According to r2SCAN+rVV10, GaMe3 adsorbed on β-Si3N4(0001) with 6.0 F and 6.0 NH per nm² (intact molecule, surface coverage 0.67 nm^-2) has a shortest interfacial Ga-F bond, adsorbate Ga to substrate F of 2.35 Å.